formula  case  theory  remark  result
B_Ge at a Ge dangling bond with two Ge and one O back-bonds near the Ge(001)/HfO2 interface  0.3 Å into the Ge from interface 2, the lower (001) face of Ge against HfO2  DFT-HSE06  one site in one model; one charge is only metastable; this method missed its lab check  transition level above valence band of Ge (0/-1) 2.76 eV; transition level above valence band of Ge (0/-2) 1.88 eV; transition level above valence band of Ge (-1/-2) 1.01 eV
regular Ge-Ge bond with 2 added H atoms near the nitrided GeO2/Ge(001) interface  1.1 Å into the Ge from interface 2  DFT-HSE06  one site in one model; one charge is only metastable; the passivant doesn't stay bonded at the defect; its depth differs with its charge; this method missed its lab check  transition level above valence band of Ge (+4/+3) -0.23 eV; transition level above valence band of Ge (+4/+2) -1.31 eV; transition level above valence band of Ge (+3/+2) -2.40 eV